crystal  space group  case  theory  result
Sr2Ir3PtGa4  P-4m2, no. 115  neutral antisite Pt on the Ir sublattice (Pt_Ir) (4-fold site), 30-atom supercell  r2SCAN  average displacement of first-nearest-neighbor atoms away from the defect site 0.045 angstrom; maximum atomic displacement in the host lattice 0.047 angstrom
Y6GaTe5  C2/m, no. 12  neutral Te vacancy (V_Te) (site 2 of 3), 36-atom supercell, referenced to the pure elements  PET-OMAD-S (machine-learned potential)  defect formation energy 3.71 eV